According to PBE+D4, wurtzite aluminium arsenide [P63mc] has a Voigt–Reuss–Hill shear modulus of 38.87 GPa, a modulus of elasticity (Hill average) of 99.16 GPa, an elastic constant C11 of 131.1 GPa, an elastic constant C12 of 51.78 GPa and an elastic constant C13 of 36.28 GPa. Experimentally, AlAs (F-43m) has a shear modulus of 42.4 GPa and a Young's modulus of 116 GPa.
At the EAM (force field) level, cubic Pt3Fe [Pm-3m] (using the Ni3Fe cell parameters) shows a Voigt–Reuss–Hill shear modulus of 63.08 GPa, a modulus of elasticity (Hill average) of 183.3 GPa, an elastic constant C11 of 670.0 GPa, an elastic constant C12 of 636.8 GPa and an elastic constant C44 of 140.5 GPa.
At the SevenNet-0 (machine-learned potential) level, orthorhombic Nb2SeC [Imm2] (remark: doubtful: it relaxed to a cell whose proportions differ from the given one's by over 8%) shows a Voigt–Reuss–Hill shear modulus of 57.80 GPa, a modulus of elasticity (Hill average) of 155.9 GPa, a polycrystalline Poisson's ratio ν (Hill average) of 0.348, a longitudinal sound speed in the polycrystalline material of 5.723 km/s, a polycrystalline shear wave velocity of 2.761 km/s and a Debye temperature from elastic constants of 373.4 K.
According to rev-vdW-DF2, orthorhombic NbWMo2Se8 [Pmm2] has a Voigt–Reuss–Hill shear modulus of 30.44 GPa, a modulus of elasticity (Hill average) of 75.39 GPa and a polycrystalline Poisson's ratio ν (Hill average) of 0.238.